Simulation summary

r2SCAN gives Cs₂SrZn₂Se₃S (Cm) a crystal density of 4.529 g/cm³, an average nearest-neighbor distance ⟨dNN⟩ of 2.754 angstrom, a unit cell dimension a of 16.27 angstrom, a unit-cell edge length b of 4.243 angstrom, a lattice parameter c of 8.521 angstrom and a conventional-cell β of 110.1 °. MS2 gives Zr₂SiGeO₈ (I4̄) (remark: doubtful: it includes the strain energy of another functional's geometry) a formation energy referenced to the I41/a phases of ZrGeO₄ and ZrSiO₄ of 5.064 meV atom⁻¹. evGW0@r²SCAN gives KLa₂NbO₆ (C2/m) a calculated minimum vertical band gap of 5.897 eV. MS0 gives CsBrF₂ (R3̄m) (+1.5% (0001) biaxial strain) an E_strain of 0.373 meV atom⁻¹ and a ⟨σ∥⟩ (tension positive) of 0.362 GPa.